First-principles data

With r2SCAN, we obtain for Hf on Si's site near the interface of monoclinic HfO2(001) on amorphous SiO2 (within a-SiO2, 1.6 Å beyond interface 2, first shell of 4 O) (remark: one site in one model; shallow levels aren't counted) a stable charge across the gap of monoclinic HfO2 of 0.00 e.